Computed values

At the rev-vdW-DF2//r2SCAN+rVV10 level, the reaction O-H* + GaMe3 → O-GaMe2* + CH4 (GaMe3 = trimethylgallium) at a full inhibitor layer of (dimethylamino)trimethylsilane (bound by SiMe3(NMe2) + H* → SiC3H9* + C2H7N; 2.8 per nm²), less one molecule per cell, on amorphous SiO2 with 4.1 OH per nm² (1.45 nm² cell) (remark: not checked against measurements; one patch of a glass that a learned potential made; the slab has a lower form) shows a transition-state energy referenced to the reactants at infinite separation of 0.40 eV, an activation barrier from the adsorbed state of 0.88 eV, an E$_{TS}$(inhibited) − E$_{TS}$(uninhibited), each at its best site of 0.72 eV, an energy of the adsorbed products relative to the separated reactants of -1.50 eV and a reaction energy between isolated reactants and isolated products of -1.31 eV. According to r2SCAN+rVV10, the reaction Si(NCO)4 → Si(NCO)3* + NCO* at a full inhibitor layer of (dimethylamino)trimethylsilane (bound by SiMe3(NMe2) → SiC5H14N* + ½ H2; 1.9 per nm²), less one molecule per cell, on bare Ru(0001) (1.57 nm² cell) (remark: an unconfirmed saddle) has a transition-state Bader charge of the reacting Si atom of 2.73 e and a transition-state Bader charge of the reacting N atom of -1.24 e. At the r2SCAN+rVV10 level, the reaction SiMe3(NMe2) → C5H14NSi* + H* (by C-H scission; SiMe3(NMe2) = (dimethylamino)trimethylsilane) on bare Ta(110) surface (1.23 nm² supercell) (remark: this method missed its lab check on barriers) shows an activation barrier from the adsorbed state of 0.33 eV and a transition-state energy referenced to the reactants at infinite separation of -0.89 eV. According to transition-state theory on ωB97M-V//r2SCAN+rVV10, the reaction O-[C4H12NSi]* + HfCp(OMe)3 → O-Hf(C5H5)(OMe)2* + [C4H12NSi]OMe (HfCp(OMe)3 = (cyclopentadienyl)trimethoxohafnium) at a full inhibitor layer of bis(dimethylamino)dimethylsilane (bound by SiMe2(NMe2)2 + H* → SiC4H12N* + C2H7N; 1.7 per nm²) on a-HfO$_{2}$ slab with 6.7 surface OH per nm² (10 Pa gas pressure, 1.19 nm² cell) (remark: not checked against measurements; a higher saddle may lie on the way; no saddle was found; one patch of a glass that a learned potential made; the products lie above the transition state; with estimated vibrations) has a log10 of the net rate per site in s⁻¹ at 150 °C, ignoring competing reactions of -3.7, a log10 of the net rate per site in s⁻¹ at 250 °C, ignoring competing reactions of -4.2 and a log10 of the net rate per site in s⁻¹ at 350 °C, ignoring competing reactions of -4.4. According to rev-vdW-DF2//r2SCAN+rVV10, the reaction Hf(NMe2)4 → C8H23HfN4* + H* (by C-H scission; Hf(NMe2)4 = tetrakis(dimethylamido)hafnium) at a full inhibitor layer of pentanenitrile (bound by BuCN → C5H8N* + ½ H2; 2.7 per nm²), less one molecule per cell, on bare W(110) surface (1.48 nm² supercell) (remark: not checked against measurements; an unconfirmed saddle; its electronic state is in doubt) has an activation barrier from the adsorbed state of 0.55 eV. According to rev-vdW-DF2//r2SCAN+rVV10, Si(NCO)4 adsorbed on a full inhibitor layer of (dimethylamino)trimethylsilane (bound by SiMe3(NMe2) → SiC5H14N* + ½ H2; 2.0 per nm²) on bare Mo(110) surface (1.54 nm² supercell) (remark: not checked against measurements; it binds more strongly between the inhibitors) has an E$_{ads}$ of the molecule (negative = bound) of -0.50 eV. According to transition-state theory on rev-vdW-DF2//r2SCAN+rVV10, the reaction [C8H17O3P]H* + HfCp(NMe2)3 → [C8H17O3P]Hf(C5H5)(NMe2)2* + HNMe2 (HfCp(NMe2)3 = (cyclopentadienyl)tris(dimethylamido)hafnium) at a full inhibitor layer of octylphosphonic acid (bound by OctPO3H2 + NH2* → PC8H18O3* + NH3; 4.3 per nm²), less one molecule per cell, on NH$_{2}$/NH-terminated amorphous Si$_{3}$N$_{4}$ (4.3 NH$_{2}$/nm², 4.3 NH/nm²) (10 Pa gas pressure, 1.16 nm² cell) (remark: not checked against measurements; its edge-sharing tetrahedra may be unusually reactive; one patch of a glass that a learned potential made; the reference layer relaxed to a lower form; the slab has a lower form; with estimated vibrations) has an Arrhenius activation energy of the reaction from the adsorbed state at 250 °C of 1.88 eV, a log10 of the forward rate constant from the adsorbed state (s⁻¹) at 250 °C of -9.2, a log10 of the backward rate constant (s⁻¹) at 250 °C of -3.1, an E$_{a}$,des of the gaseous product at 250 °C (Arrhenius) of 0.62 eV, a log10 of the desorption rate constant of the gaseous product in s⁻¹ at 250 °C of 12.4 and a log10 of the reactive sticking coefficient at 250 °C of -23.3. At the transition-state theory on HSE06-D3(BJ)//r2SCAN+rVV10 level, the reaction O-H* + MoCl5 → O-MoCl4* + HCl on 2×1 reconstruction of Si(100) with one OH and one H coadsorbed on each dimer and OH at the same end of every dimer in a row (10 Pa gas pressure, 1.18 nm² cell) (remark: r2SCAN+rVV10 missed its lab check on sticking probabilities; a lower, reacted state exists; includes a surface proton's move; other bonds change too) shows a log10 of the net rate per site in s⁻¹ at 150 °C, ignoring competing reactions of 4.2, a log10 of the net rate per site in s⁻¹ at 250 °C, ignoring competing reactions of 4.1, a log10 of the net rate per site in s⁻¹ at 350 °C, ignoring competing reactions of 4.1 and a log10 of the net rate per site in s⁻¹ at 450 °C, ignoring competing reactions of 4.1. According to r2SCAN+rVV10, the reaction Mo(PhEt)2 → MoC8H10* + C8H10* (Mo(PhEt)2 = bis(ethylbenzene)molybdenum) on bare Cu(111) surface (1.48 nm² supercell) (remark: the saddle may be that of another motion) has a d$_{TS}$(Mo–C) of the bond cleaved in the reaction of 3.05 Å and a lower bound on the saddle-point imaginary frequency of 94 cm⁻¹. At the transition-state theory on rev-vdW-DF2//r2SCAN+rVV10 level, the reaction Ru(cymene)(chd) → Ru(chd)* + cymene* (Ru(cymene)(chd) = (1,3-cyclohexadiene)(p-cymene)ruthenium) at a full inhibitor layer of aniline (bound by aniline → C6H6N* + ½ H2; 4.5 per nm²), less one molecule per cell, on bare TiN(100) surface (10 Pa gas pressure, 1.78 nm² cell) (remark: not checked against measurements; from a constrained structure, not a true saddle; its electronic state is in doubt; the final products' energy is unknown; the inhibitors move aside, over an unknown barrier; with estimated vibrations) shows a log10 of the net rate per site in s⁻¹ at 150 °C, ignoring competing reactions of -59.8, a log10 of the net rate per site in s⁻¹ at 250 °C, ignoring competing reactions of -48.8 and a log10 of the net rate per site in s⁻¹ at 350 °C, ignoring competing reactions of -41.4. According to optB88-vdW//r2SCAN+rVV10, the reaction O-H* + MoCl5 → O-MoCl4* + HCl on hydroxylated hexagonal La$_{2}$O$_{3}$(0001) slab with a surface OH concentration of 10.0 nm⁻² (1.20 nm² supercell) (remark: not checked against measurements; the slab has a lower form; the surface has many forms, and lower ones may exist) has an energy of the adsorbed products relative to the separated reactants of -2.79 eV, a reaction energy between isolated reactants and isolated products of -2.64 eV and a by-product desorption energy of 0.14 eV. At the transition-state theory on HSE06-D3(BJ)//r2SCAN+rVV10 level, the reaction MoCl5 → MoCl4* + Cl* at a full inhibitor layer of 3-hexyne (bound by hexyne + H* → C6H11*; 2.8 per nm²) on wurtzite-type CoO(0001) surface with a bridging OH coverage of 5.7 nm⁻² (model of the native oxide of Co) (10 Pa gas pressure, 1.40 nm² cell) (remark: not checked against measurements; from a constrained structure, not a true saddle; its electronic state is in doubt; the adsorbed precursor is ionized, so this holds only at about one per cell; with estimated vibrations) shows an Arrhenius activation energy of the reaction from the adsorbed state at 400 °C of 1.29 eV, a log10 of the forward rate constant from the adsorbed state (s⁻¹) at 400 °C of 2.4 and a log10 of the forward rate per site in s⁻¹ at 400 °C, ignoring the reverse reaction of -6.6. According to transition-state theory on r2SCAN+rVV10, tetrakis(dimethylamido)hafnium adsorbed on a full inhibitor layer of (dimethylamino)trimethylsilane (bound by SiMe3(NMe2) → SiC5H14N* + ½ H2; 2.0 per nm²) on bare Rh(111) surface (0.99 nm² supercell) (remark: not checked against measurements; r2SCAN+rVV10's magnetism here may be an artefact; with estimated vibrations) has a k$_{B}$ T² d ln k$_{des}$/dT for molecular desorption at 250 °C of 0.91 eV, a log10(A$_{des}$ / s⁻¹) for molecular desorption at 250 °C of 19.1, a lg(k$_{des}$/s⁻¹), molecular desorption, T = 150 °C of 8.2, a lg(k$_{des}$/s⁻¹), molecular desorption, T = 250 °C of 10.3 and a lg(k$_{des}$/s⁻¹), molecular desorption, T = 350 °C of 11.7. According to transition-state theory on optB88-vdW//r2SCAN+rVV10, the reaction O-H* + GaCl3 → O-GaCl2* + HCl on a-Al$_{2}$O$_{3}$ slab with 7.2 surface OH per nm² (10 Pa gas pressure, 1.11 nm² cell) (remark: r2SCAN+rVV10 missed its lab check on sticking probabilities; includes a surface proton's move; one patch of a glass that a learned potential made; other bonds change too; the saddle covers only part of the step; the slab has a lower form) has a log10 of the net rate per site in s⁻¹ at 150 °C, ignoring competing reactions of -2.0, a log10 of the net rate per site in s⁻¹ at 250 °C, ignoring competing reactions of 0.7, a log10 of the net rate per site in s⁻¹ at 350 °C, ignoring competing reactions of 2.5 and a log10 of the net rate per site in s⁻¹ at 450 °C, ignoring competing reactions of 3.5. At the transition-state theory on optB88-vdW//r2SCAN+rVV10 level, the reaction O-H* + Mo(cht)(CO)3 → O-Mo(CO)3(cht·H)* (Mo(cht)(CO)3 = tricarbonyl(cycloheptatriene)molybdenum) on amorphous WO$_{3}$ with 4.1 OH/nm² (model of the native oxide on W) (10 Pa gas pressure, 1.46 nm² cell) (remark: r2SCAN+rVV10 missed its lab check on sticking probabilities; a lower path may exist; one patch of a glass that a learned potential made) shows an Arrhenius activation energy of the reaction from the adsorbed state at 250 °C of 0.86 eV, a log10 of the forward rate constant from the adsorbed state (s⁻¹) at 250 °C of 4.3, a log10 of the backward rate constant (s⁻¹) at 250 °C of 2.9 and a log10 of the forward rate per site in s⁻¹ at 250 °C, ignoring the reverse reaction of -0.8. According to r2SCAN+rVV10, (benzene)(1,3-cyclohexadiene)ruthenium adsorbed on bare C54-TiSi2(001) (1.57 nm² cell) (remark: not checked against measurements; the adsorbed molecule has a nearly broken bond; the slab has a lower form) has an E$_{ads}$ of the molecule (negative = bound) of -3.19 eV. According to r2SCAN+rVV10, the reaction Ru(tmm)(CO)3 → Ru(tmm)(CO)2* + CO (Ru(tmm)(CO)3 = tricarbonyl(trimethylenemethane)ruthenium) at a full inhibitor layer of (dimethylamino)trimethylsilane (bound by SiMe3(NMe2) + H* → SiC3H9* + C2H7N; 2.8 per nm²) on hydroxylated wurtzite ZnO(0001) (5.6 bridging OH/nm²) (1.44 nm² supercell) (remark: not checked against measurements; a structure isn't fully relaxed; from a constrained structure, not a true saddle; the polar slab has an unscreened field) has a transition-state energy referenced to the reactants at infinite separation of 2.90 eV, an activation barrier from the adsorbed state of 3.28 eV and an E$_{TS}$(inhibited) − E$_{TS}$(uninhibited), each at its best site of 2.38 eV. At the transition-state theory on HSE06-D3(BJ)//r2SCAN+rVV10 level, the reaction O-H* + MoCl5 → O-MoCl4* + HCl on GaN(0001), with OH on three in four of the top Ga atoms and H2O on the rest (1.05 nm² cell, gas at 10 Pa) (remark: r2SCAN+rVV10 missed its lab check on sticking probabilities; a higher saddle may lie on the way; a lower, reacted state exists; other bonds change too; the polar slab has an unscreened field; the slab has a lower form) shows a log10 of the backward rate constant (s⁻¹) at 250 °C of 6.0 and a log10 of the reactive sticking coefficient at 250 °C of 0.0. At the r2SCAN+rVV10 level, the reaction [C5H4N]* + Hf(NMe2)4 → NMe2* + [C5H4N]Hf(NMe2)3* (Hf(NMe2)4 = tetrakis(dimethylamido)hafnium) at a full inhibitor layer of pyridine (bound by pyridine → C5H4N* + ½ H2; 4.2 per nm²) on bare Pt(111) surface (1.67 nm² supercell) (remark: not checked against measurements; from a constrained structure, not a true saddle) shows a transition-state energy referenced to the reactants at infinite separation of 2.43 eV and an activation barrier from the adsorbed state of 3.14 eV. According to transition-state theory on rev-vdW-DF2//r2SCAN+rVV10, the reaction O-H* + MoO2(acac)2 → O-MoO(OH)(acac)2* (MoO2(acac)2 = bis(acetylacetonato)dioxomolybdenum) on Cu2O(100) with 5.6 bridging OH per nm² (a model of copper's native oxide) (1.43 nm² cell, gas at 10 Pa) (remark: this method missed its lab check on sticking probabilities; a higher saddle may lie on the way; an unconfirmed saddle; crowded by its periodic images; from a constrained structure, not a true saddle; the product can fall back, so it assumes a further step that takes 1 s; with estimated vibrations) has a log10 of the net rate per site in s⁻¹ at 150 °C, ignoring competing reactions of -3.4, a log10 of the net rate per site in s⁻¹ at 250 °C, ignoring competing reactions of -5.8, a log10 of the net rate per site in s⁻¹ at 350 °C, ignoring competing reactions of -7.6 and a log10 of the net rate per site in s⁻¹ at 450 °C, ignoring competing reactions of -8.8. At the r2SCAN+rVV10 level, the reaction Ru(acac)3 → C15H20O6Ru* + H* (by C-H scission, on the surface's metal atoms; Ru(acac)3 = tris(acetylacetonato)ruthenium) on bare cubic TaN(100), distorted (1.54 nm² cell) (remark: crowded by its periodic images; the ideal slab's distortion is peculiar to this cell) shows a d$_{TS}$(C–H) of the bond cleaved in the reaction of 1.71 Å and a lower bound on the saddle-point imaginary frequency of 804 cm⁻¹. According to transition-state theory on HSE06-D3(BJ)//r2SCAN+rVV10, the reaction Ru(CO)3(chd·H)* + H2 → Ru(CO)2(chd·H)(H2)* + CO on amorphous TiO2 with 4.1 OH per nm², carrying the product of O-H* + Ru(chd)(CO)3 → O-Ru(CO)3(chd·H)* (10 Pa gas pressure, 1.46 nm² cell) (remark: not checked against measurements; a lower path may exist; one patch of a glass that a learned potential made; the ligand could probably leave far faster unaided; with estimated vibrations) has a log10 of the forward rate constant from the adsorbed state (s⁻¹) at 250 °C of -1.1. According to transition-state theory on optB88-vdW//r2SCAN+rVV10, the reaction Hf(NMe2)4 → C8H23HfN4* + H* (by C-H scission; Hf(NMe2)4 = tetrakis(dimethylamido)hafnium) at a full inhibitor layer of butanethiol (bound by BuSH → C4H9S* + H*; 4.4 per nm²) on clean NiSi(010) facet (space group No. 62 in the Pnma setting, shortest lattice vector b) (10 Pa gas pressure, 1.13 nm² cell) (remark: not checked against measurements; a product has no bond to the surface, and might desorb; the slab has a lower form; with estimated vibrations) has a log10 of the backward rate constant (s⁻¹) at 250 °C of 4.5.